ScInN$_{2}$ (P1), Ti substitutional on Sc (Ti$_\text{Sc}$) (site 3 of 3), substitution level 1/6 by WC -> substitutional energy 0.92 eV
Bi2O2Te (I4/mmm), Y substituting for Bi, 1 in 10 by HSE06 -> substitutional energy -5.82 eV
Cd$_{7}$Se$_{2}$Te$_{5}$ (R3m), Au substitutional on Cd (Au$_\text{Cd}$) (site 4 of 7), substitution level 1/21 by r²SCAN+rVV10 (remark: doubtful: it includes the strain energy of another functional's geometry) -> substitutional energy 2.26 eV
Nb$_{2}$W$_{2}$SeTe$_{7}$ (P3m1), Bi substitutional on Te (Bi$_\text{Te}$) (site 6 of 7), substitution level 1/21 by PET-OMAD-S (machine-learned potential) (remark: doubtful: it includes the strain energy of another functional's geometry) -> substitutional energy 1.18 eV